Calculated properties

product complex of the gas-phase silylation MnCp2 + SiH4 → Mn(SiH3)Cp + CpH, sextet / PBE0-D3(BJ)//ωB97X-D3(BJ) (remark: not checked against measurements; a ground state's spin is unsure) / enthalpy relative to the separated reactants at 298 K 61.5 kJ/mol
reactant complex of the gas-phase abstraction Pt(MeCp)(CH3)3 + F → Pt(MeCp)(CH2)(CH3)2 + HF, doublet / r2SCAN-D4//ωB97X-D3(BJ) (remark: not checked against measurements) / enthalpy relative to the separated reactants at 298 K -220.0 kJ/mol
gas-phase RuH2Cl2 + AlH3 ligand-exchange product complex before dissociation into RuH3Cl and AlH2Cl, triplet / r2SCAN-D4//ωB97X-D3(BJ) (remark: not checked against measurements) / enthalpy relative to the separated reactants at 298 K -188.7 kJ/mol